Relaxed structures from a DFT study of interstitial Ti in Al7BN8 (Cm)

They can include metastable forms and reference structures, such as a clean host or a free molecule. Learned potentials proposed many of the starting structures, and made any amorphous part.

A periodic cell (Al105B15N120Ti, charge +4), relaxed in r2SCAN with forces of up to 0.14 eV/Å left:
241
Lattice="9.7746 -9.1373 5.2844 -9.7746 -9.1373 -5.2844 4.8652 -9.1373 -10.5552" pbc="T T T"
Al 0.032 -22.847 -13.151
Al 0.032 -19.795 -13.151
N -1.88 -19.687 -13.09
N -1.864 -16.949 -13.087
Al -4.847 -16.799 -13.132
Al 0.054 -16.813 -13.14
N 0.785 -21.321 -12.307
B -2.456 -18.318 -12.291
N 0.645 -18.305 -12.263
Al -2.392 -15.368 -12.255
N -4.236 -15.284 -12.257
N 0.818 -15.29 -12.274
N 2.891 -21.321 -10.682
N -1.937 -18.285 -10.689
N 2.967 -15.259 -10.673
Al 0.068 -21.32 -10.553
Al -0.049 -18.286 -10.562
N 3.154 -24.32 -10.518
N 3.153 -18.321 -10.518
Al -4.925 -15.264 -10.534
Al 0.119 -15.257 -10.523
N -1.766 -15.238 -10.538
N 3.059 -12.183 -10.546
N -1.853 -12.183 -10.41
Al 0.083 -12.183 -10.424
Al 2.395 -22.874 -9.656
Al 2.394 -19.767 -9.656
N -4.282 -13.729 -9.679
N 5.488 -25.881 -9.621
N 0.552 -19.781 -9.638
N 0.597 -16.805 -9.636
Al 2.473 -16.805 -9.638
N 5.488 -16.761 -9.621
N -4.29 -16.738 -9.641
Al -2.412 -16.745 -9.64
Al -2.405 -13.811 -9.553
N 0.618 -13.721 -9.616
Al 2.499 -13.7 -9.632
N 5.453 -13.734 -9.642
Al 2.499 -10.667 -9.632
N 0.618 -10.645 -9.616
N 5.454 -10.634 -9.642
N 5.52 -22.604 -9.52
N 5.52 -20.037 -9.52
B 5.663 -21.321 -8.776
N 8.021 -22.985 -7.932
Al 0.024 -19.804 -7.855
N 8.021 -19.657 -7.932
Al 0.04 -16.741 -7.86
Al 9.828 -16.691 -7.855
Al -4.846 -13.693 -7.866
Al 4.93 -13.683 -7.857
Al -4.846 -10.673 -7.866
Al 4.93 -10.684 -7.857
Al 4.746 -23.06 -7.783
N 2.938 -22.973 -7.819
N 2.938 -19.667 -7.819
Al 4.746 -19.581 -7.783
N 3.013 -16.888 -7.792
Al 4.928 -16.705 -7.847
N -1.869 -16.627 -7.805
N 7.911 -16.555 -7.803
N -1.86 -13.854 -7.76
N 7.894 -13.818 -7.806
Al 0.061 -13.73 -7.836
N 3.02 -13.584 -7.799
N -6.759 -10.786 -7.83
N 3.02 -10.783 -7.799
Al 0.061 -10.636 -7.836
N -1.86 -10.513 -7.76
N 3.013 -7.478 -7.792
N 5.562 -21.321 -7.294
N 0.612 -21.32 -6.998
Al 2.429 -21.32 -6.991
Ti 7.753 -21.32 -7
N 10.204 -21.32 -6.989
N 0.783 -18.265 -7.008
B 2.383 -18.223 -6.98
N 5.539 -18.22 -6.973
N 10.593 -18.214 -6.989
Al 7.383 -18.136 -6.97
N -4.088 -15.225 -7.034
B -2.451 -15.236 -6.987
N 0.643 -15.243 -6.994
Al 2.477 -15.223 -6.979
N 5.686 -15.207 -7.016
B 7.319 -15.187 -7.006
N 10.419 -15.199 -6.978
B -7.343 -12.184 -7.012
N -4.246 -12.183 -7.018
Al -2.404 -12.183 -6.975
N 0.803 -12.183 -7.028
B 2.434 -12.183 -7.001
N 5.519 -12.184 -6.998
Al 7.352 -12.184 -6.984
N 5.685 -9.16 -7.016
N -4.088 -9.141 -7.034
B -2.451 -9.13 -6.987
N 0.643 -9.123 -6.994
Al 2.477 -9.144 -6.979
N 2.954 -18.274 -5.41
N 12.743 -18.245 -5.388
N -1.929 -15.235 -5.398
N 7.837 -15.218 -5.404
N -6.815 -12.184 -5.424
N 2.961 -12.183 -5.412
N -1.929 -9.131 -5.398
N 2.954 -6.093 -5.41
N 3.104 -21.321 -5.282
Al 0.096 -18.264 -5.253
N 8.008 -18.266 -5.253
Al -0.03 -15.234 -5.287
N 3.123 -15.232 -5.263
Al 4.996 -15.216 -5.258
Al 9.725 -15.217 -5.278
Al -4.912 -12.183 -5.295
N -1.763 -12.183 -5.258
Al 0.112 -12.183 -5.274
Al 4.86 -12.183 -5.286
N 7.984 -12.184 -5.261
N -6.654 -9.153 -5.279
Al -4.774 -9.152 -5.274
Al 4.996 -9.15 -5.259
Al -0.03 -9.132 -5.287
N 3.123 -9.134 -5.263
Al 0.096 -6.103 -5.253
Al 4.939 -21.321 -5.203
Al 4.85 -18.239 -5.249
Al 9.894 -18.246 -5.238
N 0.57 -19.822 -4.36
Al 2.446 -19.822 -4.372
N 5.492 -19.775 -4.395
Al -2.405 -16.776 -4.365
N 5.485 -16.766 -4.356
Al 7.363 -16.758 -4.355
N 0.593 -16.72 -4.355
Al 2.468 -16.709 -4.373
N 10.372 -16.698 -4.351
Al 12.248 -16.699 -4.353
N -4.291 -13.676 -4.37
Al -2.413 -13.673 -4.383
N 0.605 -13.735 -4.386
Al 2.487 -13.737 -4.388
N 5.475 -13.676 -4.364
Al 7.35 -13.668 -4.368
N 10.327 -13.722 -4.353
N -4.291 -10.691 -4.37
Al -2.413 -10.694 -4.383
N 5.475 -10.691 -4.364
Al 7.351 -10.699 -4.369
Al -7.297 -10.639 -4.382
N 0.606 -10.632 -4.387
Al 2.487 -10.629 -4.389
Al -7.265 -7.679 -4.374
Al 2.468 -7.658 -4.373
N -4.291 -7.603 -4.361
Al -2.405 -7.591 -4.365
N 0.593 -7.646 -4.355
N 0.57 -4.545 -4.36
Al 2.446 -4.545 -4.372
Al 7.369 -19.693 -4.268
Al 0.06 -16.763 -2.585
Al 9.815 -16.762 -2.576
Al 4.937 -16.742 -2.585
Al 0.059 -13.704 -2.637
Al 4.948 -13.723 -2.596
Al 9.798 -13.699 -2.571
Al 0.06 -10.662 -2.638
Al 4.948 -10.644 -2.596
Al 0.059 -7.604 -2.585
Al 4.937 -7.624 -2.585
Al -4.678 -4.676 -2.627
Al 0.033 -4.577 -2.577
N -1.852 -16.861 -2.512
N 7.906 -16.877 -2.52
N 3.015 -16.624 -2.535
N 3.027 -13.837 -2.532
N -1.853 -13.569 -2.532
N 7.894 -13.58 -2.521
N -1.853 -10.797 -2.531
N 7.894 -10.786 -2.521
N 3.027 -10.53 -2.532
N 3.015 -7.743 -2.535
N -1.852 -7.506 -2.512
N -1.918 -4.69 -2.519
N 3.015 -4.444 -2.545
B 2.456 -15.24 -1.762
B -2.479 -12.183 -1.77
N 0.668 -12.183 -1.775
N 5.692 -12.183 -1.764
B 2.457 -9.127 -1.762
N 0.636 -18.274 -1.721
Al 2.48 -18.279 -1.718
B 12.158 -15.28 -1.695
Al -2.385 -15.207 -1.706
N 0.816 -15.203 -1.733
N 5.53 -15.234 -1.732
Al 7.369 -15.233 -1.707
N 10.558 -15.239 -1.724
Al 2.515 -12.183 -1.743
B 7.319 -12.183 -1.743
Al -2.385 -9.16 -1.706
N 0.816 -9.164 -1.733
N 5.53 -9.132 -1.732
Al 7.369 -9.134 -1.708
B -2.43 -6.143 -1.702
N 0.636 -6.093 -1.721
Al 2.48 -6.088 -1.718
Al -2.444 -3.046 -1.705
N 0.793 -3.046 -1.743
N 2.971 -15.267 -0.167
Al -0.163 -12.183 -0.213
N 2.971 -9.101 -0.167
N 7.84 -12.183 -0.129
Al -0.002 -18.267 -0.001
Al 0.139 -15.253 -0.007
Al 4.901 -15.265 -0.026
N 8.002 -15.241 0.022
N 3.161 -12.184 0.008
Al 5.071 -12.183 -0.012
Al 9.733 -12.183 0.003
Al 0.139 -9.114 -0.007
Al 4.901 -9.102 -0.026
N 8.002 -9.125 0.022
Al -0.003 -6.1 -0.001
N 3.121 -6.077 0.006
Al 5 -6.078 0.011
Al 0.098 -3.047 0.011
Al 2.657 -13.743 0.814
Al 2.657 -10.624 0.814
N 5.504 -13.745 0.88
Al 7.392 -13.742 0.886
N 5.505 -10.621 0.88
Al 7.393 -10.624 0.887
Al 2.509 -7.551 0.91
N 5.483 -7.626 0.923
Al 2.477 -4.591 0.902
Al 9.808 -10.653 2.708
Al 5.097 -10.552 2.657
N 7.857 -10.539 2.766
B 7.345 -9.086 3.582

A periodic cell (Al42B6N48Ti, atomic moments summing to 1.3 μB), relaxed in r2SCAN with forces of up to 0.67 eV/Å left:
97
Lattice="9.7657 0 0.0055 4.8829 -9.1373 0.0027 -0.0177 0 -10.5579" pbc="T T T"
N 8.019 -3.046 -10.506
Al 2.511 -4.609 -9.743
Al 7.405 -4.592 -9.663
N 10.444 -4.594 -9.734
Al 2.511 -1.484 -9.743
Al 7.404 -1.5 -9.663
N 10.444 -1.497 -9.734
N 5.509 -7.65 -9.628
Al 7.394 -7.655 -9.644
N 10.393 -7.578 -9.625
Al 12.277 -7.575 -9.642
N 5.5 -4.567 -9.633
N 5.499 -1.524 -9.634
N 8.223 -4.813 -8.01
N 8.222 -1.279 -8.012
Al 4.955 -7.609 -7.855
Al 9.837 -7.621 -7.852
N 2.875 -4.771 -7.858
Al 4.754 -4.723 -7.949
Al 10.088 -4.675 -7.929
Al 4.755 -1.367 -7.949
Al 10.087 -1.415 -7.929
N 2.877 -1.322 -7.858
N 7.932 -7.782 -7.795
N 12.816 -7.448 -7.791
N 4.761 -3.044 -7.07
B 6.129 -3.044 -7.086
N 5.751 -9.061 -6.972
B 7.332 -9.085 -7.014
Al 12.297 -9.101 -7.011
N 10.634 -6.168 -6.971
N 5.554 -6.07 -7.021
Al 7.414 -6.13 -7.014
B 12.215 -6.147 -7.011
Al 2.609 -3.046 -6.983
Ti 8.032 -3.046 -7.017
N 10.387 -3.045 -6.991
N 5.554 -0.021 -7.021
N 7.918 -9.131 -5.397
N 12.801 -6.099 -5.396
Al 5.017 -9.119 -5.251
Al 4.92 -6.081 -5.286
N 8.022 -6.074 -5.265
Al 4.92 -0.01 -5.285
N 8.021 -0.018 -5.265
Al 9.901 -6.11 -5.249
N 2.989 -3.046 -5.161
Al 4.853 -3.046 -5.142
Al 9.993 -3.046 -5.124
N 8.138 -3.046 -4.995
N 10.412 -7.656 -4.366
N 5.529 -7.572 -4.369
Al 7.409 -7.582 -4.38
Al 12.292 -7.649 -4.377
N 5.515 -4.572 -4.357
N 5.514 -1.52 -4.356
Al 2.521 -4.601 -4.323
Al 7.418 -4.599 -4.303
N 10.448 -4.626 -4.31
Al 2.52 -1.492 -4.322
Al 7.418 -1.494 -4.303
N 10.447 -1.465 -4.309
Al 4.987 -7.616 -2.597
Al 9.87 -7.611 -2.595
Al 4.994 -4.562 -2.561
Al 9.862 -4.603 -2.561
Al 4.993 -1.528 -2.56
Al 9.863 -1.487 -2.56
N 12.841 -7.734 -2.545
N 7.96 -7.496 -2.548
N 7.947 -4.731 -2.471
N 3.085 -4.451 -2.5
N 3.084 -1.643 -2.5
N 7.948 -1.363 -2.471
N 5.742 -6.097 -1.751
N 10.618 -3.045 -1.759
N 5.58 -9.111 -1.718
Al 7.419 -9.118 -1.713
N 10.625 -9.13 -1.748
B 12.264 -9.131 -1.715
B 7.382 -6.1 -1.717
N 10.463 -6.116 -1.716
Al 12.302 -6.113 -1.71
B 2.5 -3.047 -1.736
N 5.589 -3.045 -1.713
Al 7.427 -3.046 -1.691
N 12.765 -9.105 -0.156
N 7.883 -6.125 -0.159
N 3.05 -3.046 -0.144
Al 4.896 -9.129 -0.016
N 8.077 -9.118 0.001
Al 9.945 -9.112 -0.004
Al 5.063 -6.117 -0.006
Al 9.78 -6.1 -0.014
N 12.96 -6.111 0.004
Al 4.939 -3.046 0.004
Al 9.919 -3.046 -0.002

A periodic cell (Al105B15N120Ti, atomic moments summing to 1.3 μB), relaxed in r2SCAN with forces of up to 0.13 eV/Å left:
241
Lattice="9.7746 -9.1373 5.2844 -9.7746 -9.1373 -5.2844 4.8652 -9.1373 -10.5552" pbc="T T T"
Al -4.902 -18.276 -15.834
Al 0.037 -19.761 -13.128
N -1.879 -19.483 -13.055
N -1.866 -16.824 -13.08
Al -4.839 -16.729 -13.135
Al 0.05 -16.747 -13.13
Al 0.051 -13.701 -13.131
N 0.872 -21.252 -12.257
N 0.647 -18.255 -12.267
B -2.441 -18.212 -12.305
N -4.249 -15.225 -12.271
Al -2.411 -15.218 -12.252
N 0.812 -15.223 -12.286
N 2.992 -21.305 -10.665
N -1.925 -18.255 -10.663
N 2.964 -15.225 -10.661
N -1.917 -12.193 -10.675
Al -0.031 -18.264 -10.555
Al -4.906 -15.227 -10.557
Al -0.022 -12.189 -10.553
N 3.108 -24.364 -10.532
Al 0.123 -21.307 -10.525
Al 4.881 -21.312 -10.545
N 3.123 -18.271 -10.533
N -1.769 -15.221 -10.532
Al 0.102 -15.22 -10.537
Al 4.864 -15.226 -10.542
N 3.114 -12.176 -10.531
Al 2.444 -16.788 -9.664
N 5.476 -25.91 -9.631
Al 2.497 -22.861 -9.639
N 5.479 -22.818 -9.629
N 0.598 -19.757 -9.63
Al 2.481 -19.759 -9.64
N 5.497 -19.813 -9.629
N 0.579 -16.768 -9.643
N -4.283 -16.722 -9.642
Al -2.402 -16.709 -9.64
N 5.481 -16.729 -9.622
N -4.281 -13.73 -9.644
Al -2.402 -13.737 -9.639
N 0.597 -13.681 -9.636
Al 2.471 -13.664 -9.64
N 5.492 -13.71 -9.641
N 0.591 -10.687 -9.635
Al 2.473 -10.687 -9.643
N 5.496 -10.635 -9.632
N 8.258 -12.961 -8.263
N 8.043 -17.077 -7.981
Al 4.938 -22.86 -7.851
Al 0.053 -19.811 -7.853
Al 4.93 -19.812 -7.858
Al 4.797 -16.854 -7.888
Al 0.07 -16.736 -7.857
Al -4.818 -13.693 -7.869
Al 0.071 -13.72 -7.855
Al 4.928 -13.693 -7.851
Al -4.822 -10.667 -7.865
Al 4.927 -10.651 -7.864
Al 0.061 -10.649 -7.853
N 3.026 -22.97 -7.798
N 7.909 -22.741 -7.795
N 7.915 -20.055 -7.797
Al 9.834 -19.827 -7.848
N 3.017 -19.683 -7.8
N 2.934 -16.932 -7.818
N -1.849 -16.624 -7.802
N -1.847 -13.831 -7.8
N 3.007 -13.544 -7.803
N -6.74 -10.756 -7.845
N 3.02 -10.775 -7.804
N -1.852 -10.536 -7.794
N 3.023 -7.486 -7.793
B 7.769 -14.083 -7.662
B 7.34 -21.364 -7.021
N 0.644 -21.317 -6.985
Al 2.483 -21.327 -6.982
N 5.69 -21.334 -7.015
N 10.423 -21.332 -6.982
Al 7.372 -18.482 -6.988
N 0.785 -18.285 -7.008
B 2.402 -18.277 -7.008
N 5.53 -18.293 -6.99
N 10.61 -18.3 -6.995
N 5.241 -15.309 -6.971
N -4.058 -15.229 -7.036
B -2.421 -15.233 -7.014
N 0.674 -15.228 -7.003
Al 2.529 -15.227 -6.98
N 10.359 -15.216 -6.995
N -4.227 -12.179 -7.012
Al -2.388 -12.182 -6.987
N 0.808 -12.18 -7.015
B 2.433 -12.19 -7.01
N 5.536 -12.164 -6.997
B -7.31 -12.136 -7.041
N -4.076 -9.141 -7
N 0.651 -9.145 -6.978
Al 2.49 -9.136 -6.976
N 5.678 -9.115 -7.014
Al 7.354 -11.924 -6.949
B -2.431 -9.136 -6.948
Ti 7.199 -15.685 -6.778
N -6.788 -12.12 -5.548
N 2.955 -18.267 -5.405
N 12.754 -18.28 -5.387
N -1.866 -15.241 -5.428
N 2.962 -12.189 -5.396
N -1.918 -9.153 -5.36
N 2.967 -6.092 -5.408
N 3.128 -21.318 -5.262
Al 5.006 -21.324 -5.257
Al 0.105 -18.286 -5.255
Al 4.855 -18.282 -5.27
Al 0.021 -15.235 -5.289
Al -4.885 -12.188 -5.293
N -1.74 -12.164 -5.267
Al 0.126 -12.166 -5.261
Al 4.859 -12.186 -5.277
N -6.642 -9.123 -5.261
Al -0.015 -9.139 -5.264
N 3.133 -9.138 -5.255
Al 5.01 -9.131 -5.256
Al 0.118 -6.091 -5.251
N 7.991 -18.271 -5.248
Al 9.889 -18.272 -5.248
N 3.01 -15.23 -5.197
Al 4.848 -15.239 -5.163
Al 9.786 -15.221 -5.203
N 8.012 -12.171 -5.249
Al -4.766 -9.138 -5.249
N 7.939 -15.283 -4.953
N 0.603 -19.825 -4.36
Al 2.481 -19.826 -4.384
N 5.494 -19.773 -4.359
Al -2.359 -16.777 -4.386
Al 12.27 -16.73 -4.352
N -4.173 -13.688 -4.431
Al -2.318 -13.688 -4.417
N 5.493 -10.69 -4.362
Al -7.263 -10.619 -4.373
N 0.617 -10.631 -4.354
Al 2.493 -10.627 -4.371
Al -7.281 -7.633 -4.366
N -4.277 -7.587 -4.353
Al -2.395 -7.583 -4.352
N 0.608 -7.638 -4.355
Al 2.49 -7.646 -4.373
N 0.606 -4.543 -4.359
Al 2.488 -4.537 -4.377
Al 7.373 -19.789 -4.348
N 5.469 -16.789 -4.33
N 0.574 -16.742 -4.346
Al 2.44 -16.74 -4.34
N 10.401 -16.747 -4.335
N 0.568 -13.719 -4.348
Al 2.441 -13.719 -4.34
N 5.466 -13.685 -4.35
N 10.399 -13.702 -4.338
Al 7.356 -13.649 -4.294
N -4.293 -10.693 -4.348
Al -2.402 -10.704 -4.349
Al 7.374 -10.67 -4.338
Al 7.356 -16.866 -4.186
Al 0.054 -16.764 -2.568
Al 9.846 -16.773 -2.556
Al 0.047 -13.694 -2.567
Al 4.941 -13.711 -2.562
Al 9.83 -13.686 -2.565
Al -4.569 -13.605 -2.645
Al 0.082 -10.667 -2.58
Al 4.953 -10.65 -2.58
Al 0.077 -7.597 -2.576
Al 4.958 -7.624 -2.584
Al 0.077 -4.577 -2.579
N -1.859 -16.875 -2.52
Al 4.928 -16.745 -2.546
N 3.019 -16.623 -2.509
N 3.025 -13.83 -2.513
N -1.877 -13.589 -2.525
N 7.908 -13.54 -2.462
N -1.828 -10.776 -2.512
N 7.917 -10.78 -2.507
N 3.037 -10.547 -2.534
N 3.042 -7.74 -2.536
N -1.84 -7.481 -2.513
N -1.841 -4.695 -2.513
N 3.04 -4.447 -2.548
N 7.923 -16.928 -2.408
N 0.654 -18.274 -1.713
Al 2.493 -18.273 -1.702
Al -2.401 -15.242 -1.698
N 0.81 -15.227 -1.733
B 2.444 -15.226 -1.709
N 5.537 -15.228 -1.708
Al 7.379 -15.222 -1.675
N 10.576 -15.227 -1.729
B 12.215 -15.228 -1.715
N 0.654 -12.183 -1.713
Al 2.495 -12.184 -1.704
N 5.697 -12.179 -1.725
B 7.336 -12.189 -1.692
B -2.405 -12.126 -1.686
B 2.463 -9.151 -1.728
Al -2.379 -9.128 -1.703
N 0.824 -9.136 -1.742
N 5.544 -9.138 -1.726
Al 7.383 -9.132 -1.699
B -2.426 -6.086 -1.713
N 0.668 -6.087 -1.704
Al 2.512 -6.096 -1.73
Al -2.379 -3.049 -1.703
N 0.812 -3.035 -1.75
N 2.985 -9.154 -0.183
N 2.977 -15.224 -0.119
N 7.853 -12.176 -0.092
Al 0.125 -15.226 0.025
Al 4.878 -15.228 0.011
N 8.016 -15.226 0.047
N 3.133 -12.19 0.019
Al 5.009 -12.183 0.028
Al 9.753 -12.183 0.014
Al 0.136 -9.138 0.014
Al 4.887 -9.131 -0.009
N 8.014 -9.146 0.025
N 3.16 -6.08 0.011
Al 5.051 -6.091 0.008
Al 0.117 -3.026 0.011
Al 2.486 -4.504 0.71
Al 2.495 -13.676 0.917
N 5.496 -13.73 0.93
Al 7.378 -13.735 0.931
Al 2.512 -10.695 0.903
N 5.484 -10.629 0.927
Al 7.369 -10.621 0.924
Al 2.51 -7.621 0.862
N 5.548 -7.635 0.888
Al 9.841 -10.645 2.7
Al 5.025 -7.664 2.658
N 7.928 -10.537 2.764
B 7.351 -9.161 3.578

A periodic cell (Al105B15N120Ti, atomic moments summing to 1.3 μB), relaxed in r2SCAN with forces of up to 0.12 eV/Å left:
241
Lattice="9.7746 -9.1373 5.2844 -9.7746 -9.1373 -5.2844 4.8652 -9.1373 -10.5552" pbc="T T T"
Al 0.032 -22.855 -13.119
Al 0.031 -19.787 -13.118
N -1.888 -19.681 -13.075
N -1.845 -16.871 -13.076
Al 0.065 -16.761 -13.136
Al -4.842 -16.723 -13.129
Al 0.061 -13.69 -13.126
N 0.794 -21.321 -12.287
N 0.642 -18.276 -12.269
N -4.24 -15.218 -12.273
Al -2.4 -15.227 -12.267
N 0.809 -15.231 -12.298
B -2.419 -18.225 -12.249
N 2.96 -21.321 -10.672
N -1.88 -18.258 -10.672
N 2.97 -15.249 -10.728
N -1.93 -12.183 -10.66
Al -4.92 -15.234 -10.562
Al 0.112 -15.244 -10.554
N 3.118 -24.361 -10.524
Al 0.111 -21.321 -10.532
Al 4.861 -21.321 -10.547
Al 0.005 -18.268 -10.549
N 3.118 -18.28 -10.524
N -1.766 -15.234 -10.544
Al -0.025 -12.183 -10.537
N 3.135 -12.183 -10.502
Al -2.466 -13.756 -9.681
N -4.326 -13.731 -9.657
Al 2.492 -13.726 -9.671
N 5.585 -13.732 -9.702
Al 2.492 -10.64 -9.671
N 5.586 -10.635 -9.702
N 5.47 -25.923 -9.622
Al 2.481 -22.871 -9.635
N 5.481 -22.817 -9.629
N 0.595 -19.776 -9.628
Al 2.481 -19.77 -9.635
N 5.481 -19.824 -9.629
N 0.612 -16.771 -9.627
Al 2.495 -16.783 -9.638
N -4.288 -16.721 -9.634
Al -2.406 -16.721 -9.643
N 5.471 -16.719 -9.622
N 0.593 -13.701 -9.633
N 0.593 -10.665 -9.633
N 3.292 -13.972 -8.007
N 3.292 -10.394 -8.007
Al 4.942 -22.848 -7.851
Al 4.942 -19.793 -7.851
Al 0.057 -16.774 -7.853
Al 9.839 -16.743 -7.852
Al -0.139 -13.886 -7.947
Al 5.142 -13.825 -7.929
Al -4.803 -13.691 -7.858
Al -4.803 -10.674 -7.858
Al -0.138 -10.48 -7.947
Al 5.143 -10.541 -7.929
N 3.028 -22.951 -7.794
N 7.915 -22.713 -7.787
N 7.915 -19.928 -7.786
Al 0.069 -19.816 -7.842
Al 9.835 -19.814 -7.842
N 3.028 -19.69 -7.794
N 3.017 -16.95 -7.778
Al 4.933 -16.781 -7.845
N -1.864 -16.655 -7.804
N 7.929 -16.634 -7.792
N -1.996 -13.942 -7.841
N 7.887 -13.823 -7.791
N -6.726 -10.788 -7.804
N -1.996 -10.424 -7.84
N 3.017 -7.416 -7.778
N -0.156 -12.183 -7.075
B 1.197 -12.183 -7.086
N 0.653 -21.321 -6.982
Al 2.487 -21.321 -6.974
N 5.696 -21.321 -7.009
B 7.325 -21.321 -6.992
N 10.424 -21.321 -6.965
N 0.81 -18.288 -7.008
B 2.448 -18.287 -7.002
N 5.534 -18.286 -6.988
Al 7.374 -18.277 -6.983
N 10.584 -18.273 -7.014
N -4.11 -15.255 -7.011
B -2.502 -15.251 -7.032
Al 2.497 -15.296 -6.996
N 5.764 -15.291 -6.977
B 7.356 -15.279 -6.965
N 0.638 -15.239 -7.001
N 10.417 -15.228 -6.985
B -7.299 -12.183 -7.014
N -4.18 -12.183 -7.011
Al -2.295 -12.183 -6.982
Ti 3.12 -12.183 -7.014
N 5.444 -12.184 -6.983
Al 7.353 -12.184 -6.97
N -4.11 -9.111 -7.011
B -2.502 -9.115 -7.032
N 0.638 -9.128 -7.001
Al 2.497 -9.07 -6.997
N 5.764 -9.076 -6.977
N 2.963 -18.274 -5.392
N 12.745 -18.255 -5.443
N -1.93 -15.226 -5.395
N 7.895 -15.246 -5.388
N -6.734 -12.184 -5.436
N -1.93 -9.141 -5.394
N 2.963 -6.092 -5.392
N 3.111 -21.32 -5.251
Al 4.976 -21.32 -5.262
Al 4.854 -18.269 -5.277
N 8.009 -18.27 -5.259
Al 9.887 -18.26 -5.27
Al -0.029 -15.226 -5.277
N 3.126 -15.214 -5.254
Al 9.78 -15.236 -5.265
Al -4.843 -12.184 -5.299
N 3.126 -9.153 -5.255
N -6.631 -9.114 -5.27
Al -4.768 -9.113 -5.257
Al -0.029 -9.141 -5.277
Al 0.125 -18.276 -5.25
Al 5.012 -15.232 -5.244
N -1.907 -12.183 -5.156
N 7.996 -12.184 -5.246
Al 5.012 -9.134 -5.244
Al 0.125 -6.09 -5.25
Al -0.063 -12.183 -5.128
Al 5.043 -12.183 -5.108
N 3.202 -12.183 -4.979
N 0.611 -19.822 -4.354
Al 2.492 -19.828 -4.357
N 5.449 -19.772 -4.372
Al 7.308 -19.748 -4.396
Al -2.391 -16.785 -4.369
Al 7.369 -16.783 -4.359
N 0.607 -16.716 -4.363
Al 2.487 -16.715 -4.362
Al 12.27 -16.721 -4.354
N 0.591 -13.721 -4.353
Al -7.197 -10.638 -4.413
N 0.591 -10.646 -4.353
Al -7.283 -7.65 -4.359
N 0.607 -7.65 -4.362
Al 2.487 -7.651 -4.363
N -4.268 -7.581 -4.351
Al -2.391 -7.581 -4.369
N 0.611 -4.544 -4.354
Al 2.492 -4.538 -4.357
N 5.487 -16.783 -4.349
N 10.387 -16.733 -4.343
N -4.325 -13.702 -4.344
Al -2.457 -13.705 -4.328
Al 2.489 -13.748 -4.295
N 5.575 -13.739 -4.308
Al 7.433 -13.703 -4.338
N 10.37 -13.729 -4.343
N -4.326 -10.665 -4.344
Al -2.457 -10.661 -4.328
Al 7.433 -10.665 -4.338
Al 2.489 -10.619 -4.295
N 5.575 -10.627 -4.308
Al 0.072 -16.759 -2.582
Al 4.938 -16.726 -2.573
Al 9.831 -16.73 -2.569
Al 0.058 -13.702 -2.559
Al 4.956 -13.729 -2.553
Al 9.844 -13.689 -2.558
Al 0.058 -10.665 -2.559
Al 4.956 -10.637 -2.553
Al 0.073 -7.608 -2.582
Al 4.937 -7.64 -2.573
Al 0.079 -4.579 -2.578
N -1.844 -16.867 -2.532
N 7.91 -16.849 -2.519
N 3.03 -16.62 -2.519
N 3.031 -13.867 -2.464
N -1.856 -13.585 -2.502
N 7.936 -13.575 -2.495
N -1.856 -10.781 -2.502
N 7.936 -10.791 -2.495
N 3.031 -10.499 -2.465
N 3.029 -7.747 -2.519
N -1.844 -7.5 -2.531
N -1.839 -4.69 -2.518
N 3.049 -4.441 -2.52
N 0.666 -18.268 -1.728
Al 2.506 -18.273 -1.71
Al -2.382 -15.233 -1.695
N 0.816 -15.23 -1.724
B 2.457 -15.224 -1.698
N 5.541 -15.232 -1.689
Al 7.381 -15.217 -1.686
N 10.585 -15.216 -1.723
B 12.223 -15.217 -1.717
B -2.436 -12.183 -1.709
N 0.655 -12.183 -1.712
Al 2.501 -12.183 -1.69
N 5.702 -12.183 -1.726
B 7.345 -12.183 -1.704
Al -2.382 -9.133 -1.695
N 0.815 -9.137 -1.724
B 2.457 -9.143 -1.698
N 5.541 -9.135 -1.689
Al 7.381 -9.148 -1.686
B -2.416 -6.104 -1.724
N 0.666 -6.098 -1.729
Al 2.506 -6.093 -1.71
Al -2.369 -3.046 -1.688
N 0.834 -3.046 -1.747
N 2.976 -15.235 -0.092
N 7.865 -12.183 -0.108
N 2.976 -9.132 -0.093
Al 0.01 -18.28 -0.012
Al 0.13 -15.231 0.032
Al 4.877 -15.227 0.022
N 8.023 -15.225 0.036
N 3.136 -12.183 0.036
Al 5.015 -12.184 0.035
Al 9.767 -12.183 0.016
Al 0.13 -9.136 0.032
Al 4.877 -9.14 0.022
N 8.023 -9.141 0.036
Al 0.01 -6.087 -0.013
N 3.143 -6.116 0.014
Al 5.007 -6.116 0.027
Al 0.165 -3.046 0.014
Al 2.498 -13.674 0.925
N 5.502 -13.728 0.935
Al 7.384 -13.736 0.927
Al 2.497 -10.693 0.925
N 5.502 -10.639 0.935
Al 7.384 -10.63 0.927
Al 2.492 -7.58 0.925
N 5.506 -7.648 0.933
Al 2.577 -4.592 0.871
Al 9.853 -10.65 2.706
N 7.935 -10.539 2.766
B 7.358 -9.125 3.561
